DFT results

With DFT (PBEsol), we obtain for an Ar substitutional on Ru (Ar_Ru) in AlRu (Pm-3m, #221) (remark: not checked against measurements; may not be converged with the cell's size) an E_f − E_f,min for Ar sites, Ru-rich limit bounded by zero native defect formation energy of 0.00 eV, an E_f − E_f,min for Ar sites, Al-rich limit bounded by zero native defect formation energy of 0.00 eV and a formation energy relative to the most stable Ar site, at the midpoint of the chemical potential range of 0.00 eV.

With DFT (PBEsol), we obtain for Ar in an interstitial position (Ar_i) in CoSi2 (Fm-3m, #225) (remark: not checked against measurements; a host atom left its site as it relaxed; may depend on the cell's size) an E_f − E_f,min for Ar sites, Co-rich limit bounded by zero native defect formation energy of 2.92 eV, an E_f − E_f,min for Ar sites, Si-rich limit bounded by zero native defect formation energy of 3.77 eV and a formation energy relative to the most stable Ar site, at the midpoint of the chemical potential range of 3.34 eV.

Calculations on off-center Ar_Mo in MoSi2 (I4/mmm, #139) with DFT (PBEsol) (remark: not checked against measurements; may not be converged with the cell's size) yield an E_f − E_f,min for Ar sites, Mo-rich limit bounded by zero native defect formation energy of 6.38 eV, an E_f − E_f,min for Ar sites, Si-rich limit bounded by zero native defect formation energy of 0.00 eV and a formation energy relative to the most stable Ar site, at the midpoint of the chemical potential range of 2.06 eV.

With DFT (r2SCAN), we obtain for an Ar substitutional on Al (Ar_Al) in Al2Cu (I4/mcm, #140) (remark: not checked against measurements) an E_f − E_f,min for Ar sites, Cu-rich limit bounded by zero native defect formation energy of 0.00 eV, an E_f − E_f,min for Ar sites, Al-rich limit bounded by zero native defect formation energy of 0.00 eV and a formation energy relative to the most stable Ar site, at the midpoint of the chemical potential range of 0.00 eV.